According to r²SCAN, Re₂TaTi (space group P3m1, No. 156) has a shear modulus of 65 GPa and a Young's modulus of 181 GPa.
According to r2SCAN+rVV10, InSiPS (space group R3m, No. 160) has a shear modulus of 23 GPa and a Young's modulus of 56 GPa.
According to r2SCAN+rVV10, CdCu₂SiTeSe₃ (space group Cm, No. 8) has a shear modulus of 25 GPa and a Young's modulus of 66 GPa.
At the r²SCAN level, AgSi₂BP₄ (space group I4̄2m, No. 121) shows a shear modulus of 70 GPa and a Young's modulus of 175 GPa.
According to r²SCAN, ScCuSn (space group F-43m) has a shear modulus of 61 GPa and a Young's modulus of 151 GPa.
At the r²SCAN level, Cu₈Y₃Ca₅O₁₆ (space group P4/mmm, No. 123) shows a shear modulus of 65 GPa and a Young's modulus of 169 GPa.
At the r²SCAN level, SrC3Cl (space group P21/m) shows a shear modulus of 65 GPa and a Young's modulus of 161 GPa.
According to r2SCAN+U, TiLaSbO₆ (space group P312, No. 149) has a shear modulus of 57 GPa and a Young's modulus of 151 GPa.
According to GGA-PBEsol, BeIr₂Ru₂Si₂ (space group Pnma, No. 62) has a shear modulus of 135 GPa and a Young's modulus of 349 GPa.
At the r²SCAN level, Al₃ZrC₃ (space group P6₃/mmc, No. 194) shows a shear modulus of 154 GPa and a Young's modulus of 365 GPa.
According to r²SCAN, Be₂SiS₄ (space group I4̄, No. 82) has a shear modulus of 52 GPa and a Young's modulus of 125 GPa.
At the r2SCAN+U level, Pt₂PdMnO₆ (space group Cmmm, No. 65) shows a shear modulus of 72 GPa and a Young's modulus of 194 GPa.
At the r2SCAN+U level, CuNbO3 (space group R3c) shows a shear modulus of 41.6 GPa and a Young's modulus of 115 GPa.
According to r²SCAN, Hg₂Er (space group P6/mmm, No. 191) has a shear modulus of 33 GPa and a Young's modulus of 86 GPa.
At the r²SCAN level, MgCa₂LiN₂ (space group R3m, No. 160) shows a shear modulus of 21 GPa and a Young's modulus of 55 GPa.
At the r²SCAN level, Sc₆SeS₄ (space group C2/m, No. 12) shows a shear modulus of 50 GPa and a Young's modulus of 128 GPa.